Calculated properties

At the r²SCAN ΔSCF on r²SCAN+rVV10 geometries level, a surface Ir atom (bonded to 9 Ir, and to Sn of the adsorbate; level with the adsorbate-free surface's top heavy atom; one of 2 alike) beside intact adsorbed Sn(NMe2)4 on clean Ir(111) surface (surface concentration Γ = 0.98 nm⁻²) (remark: its lab check passed, but had no case like this; partly dissociated, with a bond stretched by over 18%; at best metastable, as a reacted form is lower) shows an Ir 4f7/2 binding energy (referenced to the Fermi level, calibrated to one measured line) of 60.30 eV, a binding energy offset of the iridium 4f7/2 photoemission peak from the substrate's own peak of -0.51 eV, an Ir 4f7/2 CLS in the initial-state approximation, relative to the substrate peak of -0.57 eV and a final-state relaxation term in BE(Ir 4f7/2) − BE(substrate Ir 4f7/2) of 0.06 eV.